Task: estimate the r2SCAN result for CeSr<sub>2</sub>Rb<sub>3</sub>O<sub>6</sub> in C2/m.
Answer: magnetization 0.051 T and P(E<sub>F</sub>) -100 %

Q: What does r2SCAN give for Rb2Pu(PO4)2 in P-3?
A: The magnetization is 0.20 T.

Q: What does r2SCAN+U+rVV10 give for MnScCl6 in C2?
A: The magnetization is 0.24 T.

Task: estimate the r2SCAN result for MnCuAsS<sub>4</sub> in Imma.
Answer: magnetization 0.28 T and P(E<sub>F</sub>) 90 %

Q: What does r2SCAN give for PtPdRh in P3m1?
A: The magnetization is 0.41 T and the P(E<sub>F</sub>) is -3 %.

Task: estimate the r2SCAN+U result for BaYFe4O7 (barium yttrium iron oxide) in P2_1.
Answer: magnetization 0.064 T

Task: estimate the r2SCAN+U+rVV10 result for VRhRbCl<sub>6</sub> in P312.
Answer: magnetization 0.14 T

Task: estimate the r2SCAN+U+rVV10 result for TiNa<sub>2</sub>CsBr<sub>6</sub> in P1.
Answer: magnetization 0.037 T

Task: estimate the r2SCAN result for MnHfSb<sub>2</sub> in P-3m1.
Answer: magnetization 0.53 T and P(E<sub>F</sub>) -10 %

Measurements on Ni0.8Co0.2 (alloy, fcc, Fm-3m) find a saturation magnetisation of 0.91 T.
Q: What does r2SCAN give for Ni<sub>4</sub>Co in R-3m?
A: The magnetization is 1.06 T and the P(E<sub>F</sub>) is -76 %.

Q: What does r2SCAN give for ordered Hf<sub>0.375</sub>Zr<sub>0.5</sub>Ti<sub>0.125</sub> in Pmm2?
A: The magnetization is 0.024 T and the P(E<sub>F</sub>) is -2 %.

In experiments on FeCo (phase not stated), the saturation magnetisation is 2.45 T (293 K, Permendur, nominal 50% Co 50% Fe).
Q: What does r2SCAN give for FeCo in Imma?
A: The magnetization is 2.41 T and the P(E<sub>F</sub>) is -43 %.